Simulation summary

* monoclinic Ta₁₈MoGe₁₁(001) surface (C2, no. 5): DFT-r2SCAN surface energy γ 1.78 J m⁻²
* scheelite-type hafnium germanate, carriers: electrons: HSE06 with spin-orbit coupling where it matters, at 300 K n-type DOS effective mass md* at the HSE06 level 2.44 mₑ
* trigonal Al₃₅As₃₆P (P-3m1, no. 164): DFT-r2SCAN G 43 GPa, tensile modulus 112 GPa
* orthorhombic V₂₀Si₄C₇As(201) surface (Cmm2, no. 35): DFT-r2SCAN surface energy γ 2.61 J m⁻²
* tetragonal TlCu₄S₃ (P4/mmm, no. 123): DFT-r2SCAN average volume per atom 17.5 A^3/atom
* Ag2NiF4 (P21/c), (100) surface: learned potential, on a structure that it relaxed and DFT didn't adsorption energy of CO predicted by a machine-learned interatomic potential on its own optimized structure, with no DFT optimization -0.57 eV
* trigonal Ti₈Hg₄CN₃(10-11) surface (P-3m1, no. 164): DFT-r2SCAN surface energy γ 1.78 J m⁻²
* monoclinic TiV₅C₄ (C2/m, no. 12): DFT-r2SCAN ΔHf -0.60 eV atom⁻¹
* Na3MoN3 (Cc), (11-1) surface: DFT-r2SCAN surface energy γ 0.82 J m⁻²
* ordered inverse spinel zinc orthostannate (P4₁22, no. 91), neutral point defect V_Zn: DFT-r2SCAN change in total supercell magnetisation on introducing a vacancy 1.96 μ_B
* BaCu2GeS4 (P3121): r2SCAN, averaged at 300 K, over all directions average hole effective mass 1.24 mₑ
* cubic YSn₃(221) surface: DFT-r2SCAN WF 3.85 eV